Simulation summary

## β-Si3N4(0001) with 6.0 NH2 and 6.0 NH per nm², band of the bend of NH bonded to Hf and Si (one mode per cell) at the reacting site after the step N-H* + Hf(MeCp)2Me(OMe) → N-Hf(MeCp)2(OMe)* + CH4, 1.5 nm² cell
DFT (PBEsol) results
remark: such values missed their lab check in r2SCAN+rVV10; the product may have lower forms
harmonic normal-mode frequency: 1069 cm⁻¹

## gas-phase dissociative ionization e⁻ + RhMe(CO)4 → RhMe(CO)3⁺ + CO + 2 e⁻
r²SCAN-D4//ωB97X-D3(BJ) results
remark: not checked against measurements
Eth (thermochemical, 0 K): 9.24 eV